Computed values

Task: estimate the HSE06 result for PbGaF7 (P3121).
Answer: calculated VBM–CBM gap 4.89 eV

Q: What does r2SCAN+D4 give for Hf$_{2}$GeTe$_{2}$ (P$\bar{3}$c1, No. 165)?
A: The average volume per atom is 27.0 Å³/atom.

Task: estimate the RPBE result for the (010) surface plane of Ag$_{2}$Eu$_{2}$Ca (Cmmm, No. 65).
Answer: RPBE E$_{ads}$(N$_{2}$, molecular) -2.03 eV

Q: What does r²SCAN give for Na8Zr18N27 (P-3m1)?
A: The bulk modulus K is 131 GPa.

Task: estimate the r2SCAN+U result for VTiSr$_{2}$O$_{6}$ (I4/mmm, No. 139).
Answer: total magnetic moment per atom 0.00 μB per atom

Q: What does r²SCAN give for the (113) surface of Ni5PtZn2 (P-4m2)?
A: The vacuum work function is 4.74 eV.

Task: estimate the r²SCAN result for a neutral O vacancy in Hf$_{3}$Ga$_{2}$Be$_{3}$O$_{12}$ (Ia$\bar{3}$d, No. 230).
Answer: change in net magnetic moment per vacancy 0.00 μB

Q: What does r²SCAN give for Ca3N2 (Pbcn)?
A: The average volume per atom is 17.3 Å³/atom.

Task: estimate the r²SCAN result for the (0001) surface plane of Hf$_{3}$In$_{2}$S$_{6}$ (P$\bar{3}$1m, No. 162) (remark: on (0001), next to In and S).
Answer: E$_{a}$(H$_{2}$(g) dissociative adsorption, r2SCAN) 2.13 eV and energy of the H$_{2}$ dissociation transition state with the r2SCAN functional 2.13 eV

Q: What does r2SCAN+rVV10 give for Ag2Te (P212121)?
A: The total magnetic moment per atom is 0.00 μB per atom.

Q: What does RPBE give for the (100) surface plane of TlOs$_{4}$Sb$_{12}$ (Im$\bar{3}$, No. 204) (slab: large)?
A: The ΔE_O (RPBE) is 0.64 eV.

Task: estimate the r2SCAN+rVV10 result for HfLa$_{6}$BaRb$_{8}$O$_{16}$ (C2/m, No. 12).
Answer: average volume per atom 19.1 Å³/atom

Q: What does r²SCAN give for Pt$_{5}$CoP (P4/mmm, No. 123)?
A: The highest magnetic moment on any atom is 2.43 μB, the magnetisation μ$_{0M}$ is 0.00 T, the abs((N_↑ − N_↓)/(N_↑ + N_↓)) at E$_{F}$ is 0.00 % and the energy gain of the FM state over the most stable alternative spin configuration is -20 meV per magnetic atom.

Task: estimate the r²SCAN result for CuCo$_{3}$Ge$_{4}$ (R3, No. 146).
Answer: shear elastic modulus 55 GPa and E-modulus 146 GPa

Q: What does r2SCAN+rVV10 give for a neutral Pb vacancy in Pb$_{3}$BaS$_{4}$ (Pm$\bar{3}$m, No. 221)?
A: The change in net magnetic moment per vacancy is 0.00 μB.

Task: estimate the r2SCAN+rVV10 result for the (100) surface plane of diarsenic pentoxide (P4$_{1}$2$_{1}$2, No. 92) (alt. termination).
Answer: γ$_{surf}$ 0.96 J m⁻²